Simulation summary

zirconium zinc silicide Zr2ZnSi2 (C2/c); PBEsol; shear modulus (Hill average) 94.98 GPa; Young's modulus (Hill average) 233.3 GPa; Poisson's ratio (Hill average) 0.228; longitudinal speed of sound in a polycrystal 6.623 km/s; transverse speed of sound in a polycrystal 3.931 km/s; elastic Debye temperature 509.8 K
tantalum niobium nitride TaNb5N6 (P-62m); PET-OMat-S (machine-learned potential); shear modulus (Hill average) 176.9 GPa; Young's modulus (Hill average) 450.0 GPa; highest zone-centre vibration of the computed cell 643.2 cm⁻¹; energy of mixing from NbN and TaN in the P63/mmc structure -4.770 meV/atom; Poisson's ratio (Hill average) 0.272; longitudinal speed of sound in a polycrystal 7.805 km/s